First-principles data

Compound; System; Method; Remark; Result
surface reaction NH2_ads → NH_ads + H_ads on Al3Sc(111), Al/Sc termination; -; optB88-vdW//rev-vdW-DF2; not checked against measurements; energy change of the surface reaction, each species adsorbed on its own -0.65 eV
*Ta(C2H4)(CH3)3Cl → *Ta(CH3)3Cl + *C2H4 on the Al-terminated (110) facet of Al3Ta; -; rev-vdW-DF2; this method puts whole depositions too far uphill; energy change of the surface reaction, each species adsorbed on its own -0.56 eV
the reaction ZnCl* + H* → Zn* + HCl* on W(110); -; optB88-vdW//rev-vdW-DF2; this method puts whole depositions too far uphill; energy change of the surface reaction, each species adsorbed on its own 1.85 eV
hydroxylated m-HfO2(-111) with 2.3 terminal and 2.3 bridging OH groups per nm²; reaction O-H* + SiMe3(OEt) → O-SiMe3* + EtOH (first ligand exchange), 1.31 nm² surface cell; rev-vdW-DF2//r2SCAN+rVV10; "not checked against measurements; other bonds change too"; "reaction energy ΔE, separated reactants → separated products -0.20 eV; reaction energy from separated reactants to adsorbed products, before desorption -0.97 eV; desorption energy of the gaseous product 0.77 eV"
the reaction CHCHCHCHCCH* → CHCHCH* + CHCCH* on Si-terminated PtSi(011) (axes b < a < c); -; rev-vdW-DF2; not checked against measurements; energy change of the surface reaction, each species adsorbed on its own 0.09 eV
Si(100)-(2×1), with one H on each dimer atom; "etch step (*Ge)2(*SiH)SiH + F2(g) → (*Ge)(*SiH)SiHF + *GeF (F2 breaking the Si-Ge back bond; Ge in place of two of the site's Si neighbours), 1.18 nm² cell"; r2SCAN+rVV10; not checked against measurements; reaction energy with the separated reactants as the zero of energy -6.27 eV
conversion of adsorbed CH3CC(O)CCHCHC and adsorbed oxygen into adsorbed CH2CC(O)CCHCHC and adsorbed OH on Ir(111); -; optB88-vdW//rev-vdW-DF2; not checked against measurements; energy change of the surface reaction, each species adsorbed on its own -0.05 eV
reaction Rh(acac)* + H* → Rh* + Hacac* on Si-terminated MnP-type RhSi(011) (axes b < a < c); Hacac: acetylacetone (enol), acac: acetylacetonate; rev-vdW-DF2; this method puts whole depositions too far uphill; energy change of the surface reaction, each species adsorbed on its own 1.29 eV
reaction Al(CH3CH(CH2)CH3)3* → Al(CH3CH(CH2)CH3)2* + CH3CH(CH2)CH3* on Al-terminated γ-TiAl(110); -; RPBE//rev-vdW-DF2; this method puts whole depositions too far uphill; energy change of the surface reaction, each species adsorbed on its own -0.57 eV
*ZnCl2 → *ZnCl + *Cl over Rh(111); -; r2SCAN+rVV10//rev-vdW-DF2; "this method puts whole depositions too far uphill; the slab's lower magnetic state isn't used"; energy change of the surface reaction, each species adsorbed on its own -0.31 eV
reaction MoCp2* + O* → Mo(Cp)* + cyclo[CH(O)CHCHCHCH]* on Mo(110); -; optB88-vdW//rev-vdW-DF2; this method puts whole depositions too far uphill; energy change of the surface reaction, each species adsorbed on its own 1.59 eV
a-SiC:H (42 at.% H, Si40C44H60); reaction Si-C + HF → Si-F + H-C of one molecule with one Si-C bond, at one 1.91 Å bond picked for a low product, with the attacked Si bonded to 1 H and 3 C, and the leaving C to 1 H and 3 Si at angles of 101°, 103° and 131° to the bond; r2SCAN+rVV10; "this method missed its lab check on reaction energies; the glass is a bond-switching model"; reaction energy ΔE referenced to the isolated molecule and the bare glass, negative if favorable -2.15 eV
*Mo(NH)I2 + *H → *Mo(NH)I + *HI over Mo/N-terminated β-phase Mo2N(001); -; optB88-vdW//rev-vdW-DF2; "this method puts whole depositions too far uphill; the program warned about an electronic state"; energy change of the surface reaction, each species adsorbed on its own 1.82 eV
the reaction MoO2Cl2* + Si* → MoO2Cl* + SiCl* on Si-terminated tetragonal MoSi2(112); -; rev-vdW-DF2; "this method puts whole depositions too far uphill; the surface itself rearranges"; energy change of the surface reaction, each species adsorbed on its own -0.47 eV
amorphous Si3N4 with 4.3 NH2 and 4.3 NH per nm²; "reaction [C5H9O2]* + Mo(CO)6 → [C5H9O2]Mo(CO)5* + CO at a full inhibitor layer of pivalic acid (bound by tBuCOOH + NH2* → C5H9O2* + NH3; 3.4 per nm²), 1.16 nm² cell"; HSE06-D3(BJ)//r2SCAN+rVV10; "not checked against measurements; its edge-sharing tetrahedra may be unusually reactive; one patch of a glass that a learned potential made; the slab has a lower form"; "final-state energy with products adsorbed, relative to reactants at infinite separation 1.42 eV; overall reaction energy, separated reactants to separated products 1.42 eV"
surface reaction AlClI2_ads → AlClI_ads + I_ads on CoAl(110), Al/Co termination; -; optB88-vdW//rev-vdW-DF2; "this method puts whole depositions too far uphill; an adsorbate has partly split; a bond is so stretched that an adsorbate may be little more than its pieces"; energy change of the surface reaction, each species adsorbed on its own -0.47 eV